DFT results

With BEEF-vdW, we obtain for a Rh-for-Ni substitution in Rb3NiO2 (rubidium nickel oxide) (#136) (1 out of 4) (remark: doubtful: it includes the strain energy of another functional's geometry) a substitution energy of 0.43 eV.